First-principles data

[r²SCAN+rVV10//rev-vdW-DF2] CH3CO(ads) → CH2CO(ads) + H(ads) on the Ru(10-15) surface (remark: the same calculation in rev-vdW-DF2 missed its lab check): activation barrier from the adsorbed reactant = 0.32 eV
[RPBE//rev-vdW-DF2] the reaction MoO(OH)F2* → MoOF2* + OH* on Mo(110) (remark: the saddle has no imaginary mode on a rigid slab): activation barrier from the adsorbed reactant = 0.53 eV